DFT-PBEsol gives ordered Cd0.5Hg0.5S0.5Se0.5 (space group P3m1) an average volume per atom of 26.9 Å³ per atom.